{"formula": "reaction Al(C2H5)(dmap)* → Al(C2H5)* + dmap* on Al/Cu-terminated θ-CuAl2(101)", "case": "dmap: 1-dimethylamino-2-propoxide", "xc": "rev-vdW-DF2", "d(Al–N) at the transition state for the bond being cleaved [Å]": 3.27, "rigid-slab imaginary frequency at the first-order saddle point, given as a positive number [cm^-1]": 95, "net QTAIM charge on the adsorbate in the transition state [e]": -0.22, "ZPE difference between transition state and initial state [eV]": -0.07}
{"formula": "reaction Al(N(CH3)2)3* → Al(N(CH3)2)2* + N(CH3)2* on Al/Ni-terminated NiAl(110) precovered with 3.0 (Cp) per nm²", "case": "in-plane cell area 1.64 nm²", "xc": "rev-vdW-DF2", "remark": "the layer rearranges into a higher form than its reference, and a lower one may exist", "d(Al–N) at the transition state for the bond being cleaved [Å]": 2.76, "rigid-slab imaginary frequency at the first-order saddle point, given as a positive number [cm^-1]": 102, "net QTAIM charge on the adsorbate in the transition state [e]": -0.52, "ZPE difference between transition state and initial state [eV]": 0.06}
{"formula": "decomposition of Al(Me-amd)* to Al* and Me-amd* on copper (111)", "case": "Me-amd: N,N'-dimethylacetamidinate", "xc": "rev-vdW-DF2", "remark": "DFT didn't follow the whole path", "d(Al–N) at the transition state for the bond being cleaved [Å]": 3.47, "rigid-slab imaginary frequency at the first-order saddle point, given as a positive number [cm^-1]": 29, "net QTAIM charge on the adsorbate in the transition state [e]": 0.26, "ZPE difference between transition state and initial state [eV]": -0.02}
{"formula": "Al(dmap)I2* → AlI2* + dmap* on Ni2Al3(10-11) terminated by Al", "case": "dmap: 1-dimethylamino-2-propoxide", "xc": "rev-vdW-DF2", "remark": "the barrier may be far too high, as the path may not begin at the reactant's lowest pose; DFT didn't follow the whole path; further bonds break past the saddle", "d(Al–N) at the transition state for the bond being cleaved [Å]": 3.22, "rigid-slab imaginary frequency at the first-order saddle point, given as a positive number [cm^-1]": 75, "net QTAIM charge on the adsorbate in the transition state [e]": -1.76, "ZPE difference between transition state and initial state [eV]": -0.05}